crystal, space group, case, theory, remark, result, experimental value
orthorhombic B1 Fe1 Ni1, #69, -, vdW-DF-cx, -, net magnetic moment 0.59 μB per atom, -
β-Si3N4, -, "(0001) face, film 4.4 angstroms in thickness", GGA-PBE, doubtful: it includes the strain energy of another functional's geometry, surface energy 2.82 J/m², Si3N4 (phase not stated): mean surface energy 1.8 J/m² (clean powder)
rhombohedral ordered AlAs0.5Sb0.5, #160, "neutral interstitial hydrogen atom (H_i), 28-atom supercell, referenced to the pure elements", LDA, doubtful: it includes the strain energy of another functional's geometry, formation energy 0.95 eV, -
GaAl2N3, P63mc, "Ge substituting for Ga, 1 in 8", GGA-PBE, doubtful, substitution energy 2.56 eV, -